crystal & symmetry & case & method & remark & result \\
\hline
film of HfO$_2$ on SiO$_2$-covered Si(110) & - & Si atom (bonded to 3 Si at 2.31 to 2.33 Å; 0.0 Å from the defect's centre; 0.6 Å into the Si from the Si/SiO2 interface at the channel's lower face) at a Si dangling bond (backed by three Si, a centre of the Pb family) (charge -1; 0.6 Å into the Si from the Si/SiO2 interface at the channel's lower face) in a stack & r2SCAN ΔSCF on HSE06 geometries & atoms' shifts narrowly missed their lab check; one small model of the interface; the frozen core made Si's shifts 12% too large in test molecules & ΔBE (Si 2p, same atom, with defect minus without) -1.49 eV \\
clean (0001) surface of ruthenium & - & reaction HfCl4 → HfCl3* + Cl* at a full inhibitor layer of methanethiol (bound by MeSH → CH3S* + ½ H2; 6.3 per nm²), 1.57 nm² supercell, gas pressure 10 Pa & transition-state theory on rev-vdW-DF2//r2SCAN+rVV10 & not checked against measurements; an unconfirmed saddle; the product can fall back, so it assumes a further step that takes 1 s; with estimated vibrations & log10 of the net turnover frequency in s⁻¹ at 150 °C, neglecting competing reactions -9.6; log10 of the net turnover frequency in s⁻¹ at 250 °C, neglecting competing reactions -10.3; log10 of the net turnover frequency in s⁻¹ at 350 °C, neglecting competing reactions -10.7 \\
antipolar orthorhombic (Pbca) HfO2 with Si on 3.12% of the cation sites and uncompensated vacancies on 1.56% of the O sites & - & stress-free, one quasi-random Hf31SiO63 cell & r2SCAN meta-GGA & not checked against measurements & shortest lattice parameter of the pseudocubic cell 5.001 Å; intermediate pseudocubic lattice constant 5.073 Å; largest pseudocubic lattice parameter 5.236 Å \\
4H-SiC & P63mc & interstitial B, 4H polytype, charge +1, no free-carrier scattering, 1e20 defects/cm³, averaged over directions & r2SCAN + T-matrix and Boltzmann transport & this method missed its lab check on dopants that give free carriers; the defect's scattering is probably a little low & lattice thermal conductivity at room temperature with defect scattering from force-constant changes only (defect mass neglected) 276 W m-1 K-1 \\
SiH$_2$N(C(CH$_3$)(NCH$_3$))(CH$_3$) adsorbed on the Si-terminated (111) surface of NiSi$_2$ & - & - & rev-vdW-DF2 & - & net Bader charge of the adsorbate -0.29 e; ΔΦ upon adsorption (1 adsorbate per 1.15 nm²) -1.43 eV; highest-frequency harmonic mode of the adsorbate 3081 cm⁻¹ \\
initially clean cubic TaN(100) after adsorption of 10.4 F atoms per nm² & - & cell area 0.77 nm² & r2SCAN+rVV10 & from a provisional projection; r2SCAN+rVV10's magnetism here may be an artefact; the slab may be too thin; the starting surface has a lower form & mean ICOHP per F–Ta bond, added F with 1 Ta neighbours -7.50 eV; ICOBI_avg (F–Ta) for added F with 1 F–Ta bonds 0.88 \\
gas-phase reaction Al(C2H5)2F → AlH(C2H5)F + C2H4 & - & - & r2SCAN-D4//PBE0-D3(BJ) & the same calculation in ωB97M-V missed its lab check & enthalpy change for the reaction at 298 K 130.4 kJ/mol \\
InGaZnO$_4$ in the amorphous state & - & Zn atom (bonded to 4 O; 2.49 Å from the defect) at interstitial H (charge -1; as a hydroxyl; nearest metals Zn at 2.3 Å, In at 2.4 Å, Zn at 2.4 Å, Zn at 2.5 Å and Zn at 2.8 Å) & r2SCAN meta-GGA & not checked against measurements; a learned potential made the glass; it may ionize in a larger cell; metals trap two of the electrons, and in HSE06 such forms are almost never as stable as charge +1; includes a lasting rearrangement of the glass; without the cell's charged background, about 0.2 eV higher per unit of positive charge; with the core hole its sign may differ & initial-state contribution to the Zn 1s binding energy shift from the average over Zn atoms in the defect-free film 0.20 eV; Zn 1s BE shift (initial state only, same atom, defective minus pristine) 0.33 eV \\
a-HfO$_2$ with a surface OH coverage of 6.7 per nm² & - & dichlorobis(cyclopentadienyl)hafnium adsorbed on a full inhibitor layer of butanethiol (bound by BuSH + OH* → C4H9S* + H2O; 3.3 per nm²), less one molecule per cell,, supercell area of 1.19 nm² & transition-state theory on ωB97M-V//r2SCAN+rVV10 & not checked against measurements; one patch of a glass that a learned potential made; with estimated vibrations & activation energy of non-dissociative desorption at 250 °C (Arrhenius) 0.84 eV; decadic logarithm of the molecular desorption rate constant in s⁻¹ at 150 °C 7.6; decadic logarithm of the molecular desorption rate constant in s⁻¹ at 250 °C 9.6; decadic logarithm of the molecular desorption rate constant in s⁻¹ at 350 °C 10.9 \\
gas-phase silylation Cu(hfac)(vtms) + SiH4 → Cu(SiH3)(vtms) + Hhfac & - & Hhfac: hexafluoroacetylacetone (enol), hfac: hexafluoroacetylacetonate, vtms: vinyltrimethylsilane, SiC5H12 & PBE0-D3(BJ)//ωB97X-D3(BJ) & not checked against measurements & molar reaction enthalpy Δ$_r$H at T = 298 K 134.5 kJ/mol \\
NH$_3$ attack on a Ga(OH)$_2$(H$_2$O)-OGa(OH)$_2$(H$_2$O) cluster representing Ga$_2$O$_3$ with Ga–O bond rupture in aqueous medium & - & 3 additional explicit water molecules, 1 M etchant, pathway in which the metal first binds the incoming group & B3LYP-D4/C-PCM & this method missed its lab check; the metal has fewer neighbors than in many solids, so may react far more easily than its film; the metal may hold too few waters; ωB97M-V's barriers on metals are below measured ones; forms with a further bridge, which can be much lower, were left out & Gibbs free energy increase at 25 °C between the two points that define the ωB97M-V barrier 46.1 kJ/mol \\
interface between Si$_2$N$_2$O and Si(001) & - & Si dangling bond (backed by three Si, a centre of the Pb family) near the interface, 0.8 Å into the Si from interface 1, total charge 0, reaction: Si• + HF → Si-F + H & r2SCAN meta-GGA & one path at one site in one model; the released atom ends up bonded, not free; an end point may not be fully relaxed; the path dips below its start; not checked against measurements & activation energy of the forward reaction 0.82 eV; energy difference between final and initial states, E$_f$ − E$_i$ -1.01 eV \\
ZrO$_2$:Sr (Pca2₁, 3.12% cation-site substitution, 1.56% of O sites vacant for charge balance) & - & (111) film with ε$_{xx}$ = ε$_{yy}$ = +1% in the film plane, one quasirandom Zr$_{31}$SrO$_{63}$ supercell, monodomain, index 1 for the long axis, index 3 for the polarization direction relative to fluorite & DFT-LDA & not checked against measurements & effective piezoelectric coefficient d$_{33}$,f of a clamped film along the film normal -1.38 pm/V \\
the gas-phase dissociation SnF(NH2)3 → Sn(NH2)3 + F & - & - & PBE0-D3(BJ)//ωB97X-D3(BJ) & not checked against measurements & BDE(0 K) 4.83 eV \\
gas-phase ion-pair dissociation e⁻ + GaCl$_3$(CO) → GaCl$_2$(CO)⁺ + Cl⁻ + e⁻ & - & - & ωB97M-V//ωB97X-D3(BJ) & not checked against measurements & thermochemical threshold at 0 K 8.15 eV \\
Sb adatom on a free-standing 1H-MoS$_2$ monolayer with two neighbouring V_S2 column vacancies, top and bottom S missing in each & - & - & HSE06+rVV10 on r2SCAN+rVV10 geometries & not checked against measurements; leaving the opening costs more & through-plane migration barrier across the sheet from the landing site 2.05 eV \\
bare Mo(110) & - & reaction EtSH → SEt* + H* (by S-H scission; EtSH = ethanethiol), 1.12 nm² cell & r2SCAN+rVV10 & this method missed its lab check on barriers & activation barrier from the adsorbed state 0.15 eV; transition-state energy relative to the separated reactants -1.77 eV \\
LiCu$_2$Si & Fm-3m & (111) single crystal, in-plane transport perpendicular to [10-1], fully diffuse surface scattering (p = 0) & r2SCAN + a Boltzmann size-effect model & not checked against measurements; its bulk resistivity comes from a calculation that missed its lab check & resistivity at 295 K for a film thickness of 5 nm 14.6 micro-ohm cm; resistivity at 295 K for a film thickness of 10 nm 10.1 micro-ohm cm; resistivity at 295 K for a film thickness of 20 nm 7.65 micro-ohm cm \\
gaseous NiH(acac)⁺ & - & doublet, cation of: (acetylacetonato)hydridonickel & ωB97X-D3(BJ) & - & charge on the Ni atom from Hirshfeld population analysis (HPA) 0.62 e; Hirshfeld atomic charge of the terminal H on the Ni centre 0.10 e; Hirshfeld charge of the acetylacetonate ligand 0.28 e; Hirshfeld ρ$_s$(Ni) 0.93; net Hirshfeld spin population at the lone H ligand of the central Ni -0.11; Hirshfeld spin population on the acetylacetonato ligand 0.18 \\
the reaction H2* → 2 H* on Al/Ni-terminated NiAl(110) precovered with 7.5 Cl per nm² & - & 0.94 nm² cell & RPBE//rev-vdW-DF2 & not checked against measurements & surface reaction energy ΔE, each adsorbate in its own cell -0.46 eV \\
tetragonal (P42/nmc) ZrO2 with Ca on 3.12% of the cation sites and compensating vacancies on 1.56% of the O sites & - & clamped to the polar phase's (001) plane at -2% biaxial strain, in its own lowest orientation, one quasi-random Zr31CaO63 cell & DFT (PBEsol) & not checked against measurements & direction-averaged optical permittivity 5.53 \\
amorphous InZnO_x (In/Zn = 1/2) & - & O atom (bonded to 2 In and 2 Zn at 1.90 to 2.09 Å), pristine, quenched model 2 & r2SCAN meta-GGA & such values missed their lab check; a learned potential made the glass & oxygen-17 quadrupolar coupling C_Q 2.27 MHz; EFG asymmetry parameter η 0.20 \\
amorphous In-Zn oxide (In:Zn = 5:1) & - & O atom (bonded to 4 In; to 3 In without the defect; 2.31 Å from the defect) at an O vacancy (charge +2; the missing O was bonded to 4 In; nearest metals In at 2.1 Å, In at 2.2 Å, In at 2.3 Å, In at 2.3 Å and In at 3.4 Å) & LAK on r2SCAN geometries & such values missed their lab check; a learned potential made the glass; includes a lasting rearrangement of the glass & oxygen-17 quadrupolar coupling C_Q 4.10 MHz \\
Si$_3$Ge in the P-4m2 structure with 6.25% substitution of Ge by Bi (7.5×10²⁰ cm⁻³) & - & ordered alloy, neutral dopants in a periodic supercell, undoped r2SCAN lattice parameters, without SOC & LAK on r2SCAN geometries & the same calculation in HSE06 missed its lab check & rigid-band electron optical effective mass of the undoped host at equal carrier density 0.456 mₑ; unscreened ħω_p (undoped host, rigid bands, same electron concentration) 1.51 eV \\
an intermediate of the gas-phase ligand exchange IrF6 + Zn(C2H5)2 → Ir(C2H5)F5 + Zn(C2H5)F & - & quartet, whose only reacting bonds are the old Ir-F and the new Zn-F & ωB97M-V//ωB97X-D3(BJ) & not checked against measurements; strong spin-orbit coupling is left out & enthalpy change from the free reactants at 298 K -202.7 kJ/mol \\
orthorhombic Hf$_{0.5}$Zr$_{0.5}$O$_2$ film between (001)-oriented tungsten electrodes & - & Zr atom (bonded to 6 O at 2.07 to 2.40 Å; 3.1 Å into the orthorhombic Hf0.5Zr0.5O2 from the electrode's outer plane that the polarization points away from) in a stack & r2SCAN ΔSCF & atoms' shifts narrowly missed their lab check; one small model of the interface; a final state screened by an electron from the metal, up to 1 eV under the poorly screened one; the oxide's binding energies are probably too high & Zr 3d XPS binding energy difference (solid vs. Fermi level minus gas-phase ZrF$_4$ vs. vacuum level) -9.43 eV \\
wurtzite GaN with 16.7% Zn and 16.7% Zr on the cation sublattice & - & relaxed lattice parameters and positions (zero stress), one Ga$_{32}$Zn$_8$Zr$_8$N$_{48}$ SQS, no configurational averaging & DFT (PBEsol) & not checked against measurements & kt2 (electromechanical coupling) 8.5 % \\
Al-substituted m-phase Hf$_{0.5}$Zr$_{0.5}$O$_2$ (P21/c) with an Al cation fraction of 6.25% and a compensating O-vacancy fraction of 1.56% & - & lattice-matched to the polar phase's (001) plane under +3% biaxial strain, own minimum-energy orientation, cation disorder from a single Hf$_{15}$Zr$_{15}$Al$_2$O$_{63}$ SQS & r2SCAN+rVV10 & - & effective coordination number of aluminum 5.0; mean bond length around Al 1.916 Å; effective coordination number of hafnium 6.5; mean bond length around Hf 2.125 Å; effective coordination number of zirconium 6.4; mean bond length around Zr 2.133 Å \\
surface reaction AlHF$_2$_ads → AlHF_ads + F_ads on RhAl(110), Al/Rh termination & - & - & rev-vdW-DF2 & - & Al–F distance in the transition state, breaking bond 3.05 Å; abs(ν$_{imag}$) at the TS, rigid slab 48 cm⁻¹; net QTAIM charge on the adsorbate in the transition state -0.08 e; E$_{ZPE}$(TS) − E$_{ZPE}$(IS) -0.04 eV \\
amorphous InZnO_x (In/Zn = 1/1) & - & Zn atom (bonded to 4 O; 3.04 Å from the defect) at interstitial H (charge -1; as a hydroxyl; nearest metals Zn at 2.0 Å, In at 2.4 Å, In at 2.7 Å, In at 2.7 Å and In at 3.0 Å) & HSE06 on r2SCAN geometries & such values missed their lab check; a learned potential made the glass; metals trap two of the electrons, and in HSE06 such forms are almost never as stable as charge +1 & C_Q (e²qQ/h) of ⁶⁷Zn 35.7 MHz \\
a-InGaZnO (In:Ga:Zn = 5:1:3) & - & Ga atom (with a share of the trapped electrons; neighbours O at 1.87, 1.88 and 1.95 Å; nearest metal Zn at 2.72 Å; 1.56 Å from the defect) at an O vacancy (charge 0; the missing O was bonded to 1 Ga and 2 Zn; nearest metals Ga at 1.6 Å, Zn at 1.7 Å, Zn at 1.8 Å, In at 3.0 Å and Ga at 3.4 Å) & r2SCAN ΔSCF & not checked against measurements; a learned potential made the glass & core-electron binding energy shift ΔCEBE of Ga 2p from the Ga mean in the defect-free film -0.01 eV \\
Ga$_2$O$_3$ in the amorphous state & - & H atom (neighbours Ga at 1.69 Å (which has 4 O), Ga at 1.69 Å (3 O); nearest O at 2.52 and 2.60 Å) at an O vacancy holding one H (charge 0; as H on metal; the missing O was bonded to 3 Ga; nearest metals Ga at 1.7 Å, Ga at 2.0 Å, Ga at 2.2 Å, Ga at 3.0 Å and Ga at 3.4 Å) & r2SCAN meta-GGA & a learned potential made the glass; this form is never the stable one in HSE06 & s-channel spin population in the atom's projector augmented-wave sphere 0.029 electrons \\